the learned potential PET-MAD, at its own relaxed structure and not DFT's run on S3Cl8O3 (Cm) finished: volume in a learned potential, at its own relaxed structure = 28.24 Å³ per atom, formation energy in a learned potential, at its own relaxed structures = -0.513 eV per atom, energy above rivals in a learned potential, at its own relaxed structures = 61 meV per atom